cubic Ba12CaAg6 [Im-3]; r2SCAN; ρ 4.33 g/cm³
(N2H6)(AsF3)F2 [Ama2]; r2SCAN+rVV10; ΔE_hull 90 meV atom⁻¹; cohesion energy 3.52 eV atom⁻¹; ρ 2.72 g/cm³
Sr18Ni13O42 [P1]; r2SCAN+U shifted to the HSE06 gap; static refractive index n(0) 2.27; ε_inf 5.14; n at 589 nm 2.45; Δn (long-wavelength limit) 0.191; Δn(589 nm) 0.257; direct absorption onset at α = 1 μm⁻¹ 2.64 eV
orthorhombic La6AuGe2 [Immm]; r2SCAN; ħω_p 1.46 eV; RMS Fermi velocity 1.63 ×10⁵ m/s; figure of merit ρ0λ 41.0 ×10⁻¹⁶ Ω m²; lowest Drude plasma frequency 1.26 eV; largest principal value of ωp 1.72 eV; ρλ product along the best axis 31.1 ×10⁻¹⁶ Ω m²
orthorhombic NaLi2In6 [Immm]; r2SCAN; calculated electronic band gap 0.00 eV
Co2ZrSi [Cmcm]; r2SCAN; average Co Bader charge -0.63 e; average Zr Bader charge 1.59 e; average Si Bader charge -0.33 e
Ba3SrZn2 [P4/mmm]; r2SCAN; magnetic moment per atom 0.11 μB per atom
monoclinic Y2ZnIn2 [C2/m]; r2SCAN; closest Zn–In contact distance 2.66 Å; closest Y–In contact distance 3.14 Å
Ag2AuAl [C2/m]; r2SCAN; reflectivity at 450 nm 65 %; reflectivity at 550 nm 67 %; reflectivity at 633 nm 69 %; reflectivity at 650 nm 70 %
monoclinic Co3Ni2Ir4 [C2/m]; r2SCAN; Ni atomic magnetic moment μ(Ni) 0.93 μ_B
monoclinic Pb3O(OH)2I2 [C2/m]; r2SCAN; B/G ratio 2.15; speed of sound (longitudinal) 2.02 km s⁻¹; S-wave velocity VS 1.08 km s⁻¹; mean sound speed 1.21 km s⁻¹; θD 124 K; minimum lattice contribution to the thermal conductivity 0.28 W/m-K
tetragonal La2Rh3ZnGa4 [P-4m2]; r2SCAN; average volume per atom 19.1 Å³/atom
hexagonal Ta5Al3B [P63/mcm]; r2SCAN; tantalum 5d density of states at the Fermi energy per eV per tantalum atom 0.35; aluminum 3p density of states at the Fermi energy per eV per aluminum atom 0.068; boron 2p density of states at the Fermi energy per eV per boron atom 0.083
NaNpTaO6 [P-31c]; r2SCAN; average volume per atom 14.3 Å³/atom
monoclinic ordered SrGa0.5Al0.5 [P21/m]; r2SCAN; bulk modulus 31 GPa
TlP2 [P21/c]; r2SCAN+rVV10; effective mass of electrons along the crystallographic b axis 0.36 m₀; conduction-band effective mass at 4° from the c axis 0.49 m₀; effective electron mass at 4° to the a* axis 1.0 m₀